According to r2SCAN on HSE06 geometries, the Mg(Al)–Hf(Al) complex in 2H-AlN (charge -1, spin 1/2, about Cs symmetry, nucleus: Al with 4 N at 1.87 to 1.91 Å, 3.25 Å from the atom with the most spin) has a ²⁷Al C_Q of 3.19 MHz and a N↑ − N↓ in the atom's Voronoi cell of 0.011 electrons.